DFT results

## N_O near the a-HfO2/a-InGa3Zn2O8 interface, 5.5 Å from interface 1 in a-HfO2, coordinated by 4 Hf
HSE06 hybrid DFT results
remark: one site in one model; a metastable level; includes a wider rearrangement of the stack; this method missed its lab check; includes rebonding
energy of the vertical 0 → +1 charge transition level measured from the valence band edge of amorphous InGa3Zn2O8: 0.58 eV
ionic relaxation energy in charge state +1 after a vertical transition from charge state 0: 1.92 eV
ΔQ (+1/0): 15.4 amu^½ Å